Calculated properties

| formula | case | theory | remark | dissociation energy at 0 K [eV] |
|---|---|---|---|---|
| the gas-phase dissociation C5F12⁺ → n-C4F9⁺ + CF3 | parent molecule: perfluoropentane | ωB97M-V//ωB97X-D3(BJ) | not checked against measurements | 0.96 |
| gas-phase dissociation SiCpMe⁺ → SiMe⁺ + Cp | - | ωB97M-V//ωB97X-D3(BJ) | not checked against measurements | 2.73 |
| gas-phase dissociation GaCl(NMe2)⁺ → Ga(NMe2) + Cl⁺ | - | ωB97M-V//ωB97X-D3(BJ) | not checked against measurements | 8.20 |
| reaction ReBr⁺(g) → Re⁺(g) + Br(g) | - | ωB97M-V//ωB97X-D3(BJ) | not checked against measurements | 2.66 |
| gas-phase unimolecular decomposition of the GeF(OH) cation to Ge(OH) + F⁺ | - | ωB97M-V//ωB97X-D3(BJ) | not checked against measurements | 12.51 |
| the gas-phase dissociation As(NCO)3⁻ → As(NCO)2 + NCO⁻ | - | ωB97M-V//ωB97X-D3(BJ) | not checked against measurements | 1.40 |
| gas-phase dissociation H2S2⁺ → SH⁺ + SH | parent molecule: disulfane | ωB97M-V//ωB97X-D3(BJ) | not checked against measurements | 4.13 |
| gas-phase dissociation SeMe(CF3)⁺ → SeMe⁺ + CF3 | - | ωB97M-V//ωB97X-D3(BJ) | not checked against measurements | 2.41 |
| gas-phase dissociation Ru(allyl)Br(CO)2⁺ → RuBr(CO)2 + allyl⁺ | - | ωB97M-V//ωB97X-D3(BJ) | not checked against measurements | 2.26 |
| MoCl₂Br⁻(g) → MoCl₂⁻(g) + Br(g) | - | ωB97M-V//ωB97X-D3(BJ) | not checked against measurements | 3.49 |
| neutral loss of TiHCl₂ from rearranged gaseous TiHCl₃⁺ yielding Cl⁺ | - | ωB97M-V//ωB97X-D3(BJ) | not checked against measurements | 8.04 |
| the gas-phase dissociation SiF4(thf)⁺ (in loosely held pieces) → SiF3(thf) + F⁺ | thf: tetrahydrofuran | ωB97M-V//ωB97X-D3(BJ) | not checked against measurements | 14.99 |
| the gas-phase dissociation SiMe3(O2CH)⁻ → SiMe2(O2CH) + CH3⁻ | - | ωB97M-V//ωB97X-D3(BJ) | not checked against measurements; the ion is at best metastable | 3.01 |
| the gas-phase dissociation SnMe3(SMe)⁺ → SnMe2(SMe)⁺ + CH3 | - | ωB97M-V//ωB97X-D3(BJ) | not checked against measurements | 1.17 |
| the gas-phase dissociation HfF4(OMe2)⁺ (in loosely held pieces) → HfF3(OMe2)⁺ + F | - | ωB97M-V//ωB97X-D3(BJ) | not checked against measurements | 2.22 |
| the gas-phase dissociation InMe2(SH)⁺ → InMe2 + SH⁺ | - | ωB97M-V//ωB97X-D3(BJ) | not checked against measurements | 5.21 |
| gas-phase dissociation Hmmp⁺ → CH3OCHC(CH3)2OH + H⁺ | parent molecule: 1-methoxy-2-methyl-2-propanol | ωB97M-V//ωB97X-D3(BJ) | not checked against measurements | 8.79 |
| the gas-phase dissociation TiCl(NH2)2⁺ → Ti(NH2)2 + Cl⁺ | - | ωB97M-V//ωB97X-D3(BJ) | not checked against measurements | 10.65 |
| gas-phase dissociation MgCpH⁺ → MgH⁺ + Cp | - | ωB97M-V//ωB97X-D3(BJ) | not checked against measurements | 2.06 |
| gas-phase dissociation AlCl2(dmp)⁻ → AlCl(dmp) + Cl⁻ | dmp: 3-dimethylaminopropyl | ωB97M-V//ωB97X-D3(BJ) | not checked against measurements; the ion is at best metastable; a dipole-bound anion wouldn't show in this basis | 1.30 |
| gas-phase dissociation HfCp(NMe2)⁺ (rearranged) → Hf(NMe2)⁺ + Cp | - | ωB97M-V//ωB97X-D3(BJ) | not checked against measurements | 4.54 |
| gas-phase reaction C₂H₅F⁺ → CH₂FCH₂⁺ (rearranged) + H | parent molecule: fluoroethane | ωB97M-V//ωB97X-D3(BJ) | not checked against measurements | 0.61 |
| gas-phase dissociation Y(vinyl)Cl2⁻ → YCl2⁻ + C2H3 | - | ωB97M-V//ωB97X-D3(BJ) | not checked against measurements | 2.99 |
| gas-phase dissociation SnMe3(GeH3)⁺ → SnMe2(GeH3) + CH3⁺ | - | ωB97M-V//ωB97X-D3(BJ) | not checked against measurements | 4.41 |
| the gas-phase dissociation SiH3(OCH2CF3)⁻ → SiH3⁻ + OCH2CF3 | - | ωB97M-V//ωB97X-D3(BJ) | not checked against measurements; the ion is at best metastable | 2.61 |
| loss of neutral SiH₃ from gas-phase In(SiH₃)⁻ to give In⁻ | - | ωB97M-V//ωB97X-D3(BJ) | not checked against measurements; an atom's spin-orbit lowering may be too small | 2.54 |
| dissociation of NbO(OH)₃⁺ into NbO(OH)₂⁺ and OH in the gas phase | - | ωB97M-V//ωB97X-D3(BJ) | not checked against measurements | 2.43 |
| gas-phase dissociation Rh(MeCp)(C2H4)⁺ → Rh(C2H4) + MeCp⁺ | - | ωB97M-V//ωB97X-D3(BJ) | not checked against measurements; a ground state's spin is unsure | 4.67 |
| gas-phase dissociation SnEt3Cl⁺ → SnEt2Cl + C2H5⁺ | - | ωB97M-V//ωB97X-D3(BJ) | not checked against measurements | 2.29 |
| gas-phase dissociation InMe(SiMe3)⁻ → In(SiMe3) + CH3⁻ | - | ωB97M-V//ωB97X-D3(BJ) | not checked against measurements | 2.72 |
| gas-phase dissociation Si(tBu)F3⁻ → SiF3 + tBu⁻ | - | ωB97M-V//ωB97X-D3(BJ) | not checked against measurements; the ion is at best metastable; a dipole-bound anion wouldn't show in this basis | 3.26 |
| MoI₃⁻(g) → MoI₂⁻(g) + I(g) | - | ωB97M-V//ωB97X-D3(BJ) | not checked against measurements | 2.64 |